HfTiMn [Imma] by r2SCAN → real part of the dielectric function at 633 nm 2.3, Im(ε) at 633 nm 26
Ag4GeO4 [P-1] by r2SCAN → electron density-of-states effective mass 0.44 m₀, effective DOS Nc (T = 300 K) 7.3e+18 cm^-3, energy of the next conduction band above the lowest one 1.64 eV, hole mass 3.4 m₀, m*_DOS,h 5.7 m₀, Nv at 300 K 3.4e+20 cm^-3
Fe3Ir2Pd [P4/mmm] by r2SCAN → density of states at the Fermi energy including spin-orbit interaction 0.61 per eV per atom
Li3VSe4 [P-43m] by r2SCAN+rVV10 → valence-band separation Ev1 − Ev2 0.05 eV
La8Rh3IrAu4 [R-3m] by r2SCAN (remark: metallic, and in good metals electrons carry most of the heat) → bulk modulus divided by modulus of rigidity 2.65, longitudinal sound velocity vL 3.26 km s⁻¹, shear sound velocity 1.64 km s⁻¹, Debye velocity 1.83 km s⁻¹, Debye temperature (ΘD) 180 K, glass limit of κ_lat 0.40 W/(m K)
KNaS2 [P-62m] by HSE06 → calculated minimum direct band gap 2.67 eV, calculated band-gap energy (incl. SOC) 2.22 eV
Y4BiTeSe2 [P2/m] by r2SCAN+rVV10 → bulk elastic modulus 74 GPa
LuRu3O9 [P21/m] by r2SCAN → principal EFG component Vzz at the Lu site -5.39 ×10²¹ V/m², ηQ(Lu) 0.78, unsigned quadrupole coupling constant (QCC) of Lu 455 MHz, highest pure quadrupole resonance frequency of lutetium 91.1 MHz
Cs8AmO6 [R-3] by r2SCAN+rVV10 → closest Am–O contact distance 2.29 angstrom, closest Cs–O contact distance 2.64 angstrom
Nb7Se12 [C2/m] by r2SCAN+rVV10 → density of states at the Fermi energy 0.48 per eV per atom
Rb2NaNp3S8 [Pc] by r2SCAN+rVV10 → effective mass of holes in the c direction 3.3 m₀, hole effective mass along b 16 m₀
LaSc2Pt4Al [R-3m] by r2SCAN → average atomic basin volume of lanthanum from Bader analysis 22.1 Å3, average atomic basin volume of scandium from Bader analysis 10.2 Å3, average atomic basin volume of platinum from Bader analysis 26.5 Å3, average atomic basin volume of aluminum from Bader analysis 5.9 Å3
Sc3Pd2Ga3 [P-62m] by r2SCAN → real part of the dielectric function at 633 nm -5.6, Im(ε) at 633 nm 18
YScAu4 [P4/mmm] by r2SCAN → 450 nm reflectance 47 %, 550 nm reflectance 51 %, 633 nm reflectance 56 %, 650 nm reflectance 55 %
RbP2IO8 [C2/m] by r2SCAN → Eg (r2SCAN, no SOC) 2.96 eV
K4Ti4OBr12 [C2/m] by r2SCAN+U+rVV10 → mean atomic volume 29 Å³ per atom
Sr8RhPdAu2 [P2/m] by r2SCAN → density of states at the Fermi energy including spin-orbit interaction 0.65 per eV per atom
SrMn2(P2O7)2 [P-1] by r2SCAN+U → electron density-of-states effective mass 4.9 m₀, effective DOS Nc (T = 300 K) 2.7e+20 cm^-3, energy offset of the next same-spin conduction band 0.38 eV, hole mass 17 m₀, m*_DOS,h 9.3 m₀, Nv at 300 K 7.1e+20 cm^-3
TiIr5 [Cmmm] by r2SCAN → Ti 3d projected DOS at the Fermi level (states/eV per Ti atom) 0.47, Ir 5d projected DOS at the Fermi level (states/eV per Ir atom) 0.78
Hf3Ga2Sb [Pbcm] by r2SCAN → elastic tensor component C11 237 GPa, elastic tensor component C12 96.1 GPa, elastic tensor component C13 65.2 GPa, elastic tensor component C22 218 GPa, elastic tensor component C23 68.7 GPa, elastic tensor component C33 244 GPa
C14H10O10 [P-1] by r2SCAN+rVV10 shifted to the HSE06 gap → refractive index at 589 nm in a direction 47° from the a axis 1.53, refractive index (589 nm, 50° from c) 2.37, refractive index at 589 nm in a direction 40° from the b axis 2.44
Sr2CuO2(CO3) [I4/m] by r2SCAN → hydrostatic pressure coefficient of the energy gap 6.8 meV/GPa, calculated change in band gap per unit volumetric strain -0.65 eV, calculated slope of the minimum direct gap vs. ln(V/V0) -0.70 eV, slope of ln(magnetic moment) vs. ln(volume) 0.12, K 95.1 GPa
C9H16B9CoP2 [P-1] by r2SCAN+rVV10 → ΔE_hull 188 meV per atom, energy of cohesion 4.81 eV/atom, density ρ 1.59 g/cm3
KTlPb2Cl6 [R3] by r2SCAN+rVV10 → elastic tensor component C11 37.7 GPa, elastic tensor component C12 27.5 GPa, elastic tensor component C13 16.7 GPa, elastic tensor component C33 12.9 GPa, elastic tensor component C44 5.3 GPa, elastic tensor component C14 -3.5 GPa
C6H6N4S4 [C2/c] by r2SCAN+rVV10 → closest C–H contact distance 1.09 angstrom, closest C–N contact distance 1.30 angstrom, closest C–S contact distance 1.72 angstrom
Ba4UPu3O12 [C2/m] by r2SCAN → closest U–O contact distance 2.15 angstrom, closest Pu–O contact distance 2.23 angstrom, closest Ba–O contact distance 2.67 angstrom
VIrSi [Pnma] by r2SCAN → ρλ along the worst axis 356 ×10⁻¹⁶ Ω m²
Fr2HCl [R-3m] by r2SCAN+rVV10 → principal EFG component Vzz at the Fr site -0.44 ×10²¹ V/m², ηQ(Fr) 0.00, principal EFG component Vzz at the H site -0.013 ×10²¹ V/m², ηQ(H) 0.00, unsigned quadrupole coupling constant (QCC) of H 0.0009 MHz, highest pure quadrupole resonance frequency of hydrogen 0.0007 MHz
Na2ScNpS4 [P2/m], recoil-free γ-ray resonance absorption by neptunium-237 by r2SCAN → Np isomer shift relative to NpAl2 19 mm/s
KNiP3O9 [R3] by r2SCAN+U → elastic tensor component C15 -2.6 GPa
CaHf2Pd9 [P4/mmm] by r2SCAN → ρλ along the worst axis 28.4 ×10⁻¹⁶ Ω m²
Mg3Pt12Al [P4/mmm] by r2SCAN → principal EFG component Vzz at the Al site -0.25 ×10²¹ V/m², ηQ(Al) 0.00, unsigned quadrupole coupling constant (QCC) of Al 0.903 MHz, highest pure quadrupole resonance frequency of aluminum 0.271 MHz